DFT results

aqueous cleavage of the Si-O bond of SiF3-OSO2OH (a cluster model of SiO2 in sulfuric acid) by acid hydrolysis with H3O⁺, 3 further explicit waters, etchant at 1 mol/L, associative path by PBE0-D3(BJ)/SMD//B3LYP-D4 (remark: this method missed its lab check; a lower path may exist; probably too high, as the hydronium must stay beside the bond) => Gibbs energy barrier at 25 °C (largest rise from the reactants or any minimum reached first) 31.3 kJ/mol, log10 of the Eyring rate per bond in s⁻¹ (25 °C, 1 mol/L of etchant) 7.3
the aqueous oxidation of the Si-Si bond of Si(SiH3)F2-SiH3 (a cluster model of silicon) by HO2⁻, 3 further explicit waters, etchant at 1 mol/L, multistep oxidation by ωB97M-V/C-PCM//B3LYP-D4 (remark: this method missed its lab check) => Gibbs energy barrier at 25 °C (largest rise from the reactants or any minimum reached first) 31.9 kJ/mol, log10 of the Eyring rate per bond in s⁻¹ (25 °C, 1 mol/L of etchant) 7.2
cleavage of the Si–Si bond in the Si cluster model SiH(SiH3)2-SiH3 by aqueous OH⁻, 3 further explicit waters, etchant at 1 mol/L, associative path by ωB97M-V/C-PCM//B3LYP-D4 (remark: this method missed its lab check) => Gibbs energy barrier at 25 °C (largest rise from the reactants or any minimum reached first) 57.4 kJ/mol, log10 of the Eyring rate per bond in s⁻¹ (25 °C, 1 mol/L of etchant) 2.7
aqueous etch step in which HF breaks the Si-O bond of the Zr-silicate cluster Si(OH)3-OZr(OH)3, 3 further explicit waters, etchant at 1 mol/L, an alternative to the lowest path found, associative path by r2SCAN-D4/SMD//B3LYP-D4 (remark: this method missed its lab check; the metal has fewer neighbors than in many solids, so may react far more easily than its film; the metal may hold too few waters; forms with a further bridge, which can be much lower, were left out) => Gibbs energy barrier at 25 °C (largest rise from the reactants or any minimum reached first) 58.2 kJ/mol